At the the RPA on formation and cohesion (on PBEsol's orbitals) level, rhombohedral CaY$_2$ZrO$_6$ [R3, #146] (remark: from hcp Zr) shows a ΔE$_f$^RPA of -3.66 eV atom⁻¹.
At the the RPA on formation and cohesion (on PBEsol's orbitals) level, trigonal LaGaGe [P3m1, #156] shows a ΔE$_f$^RPA of -0.81 eV atom⁻¹.
According to the RPA on formation and cohesion (on PBEsol's orbitals), Ca2Pt2Hg [Immm] has a ΔE$_f$^RPA of -0.80 eV atom⁻¹.
At the the RPA on formation and cohesion (on PBEsol's orbitals) level, BaInSn [P3m1] (remark: from fcc In and white Sn) shows a ΔE$_f$^RPA of -0.61 eV atom⁻¹.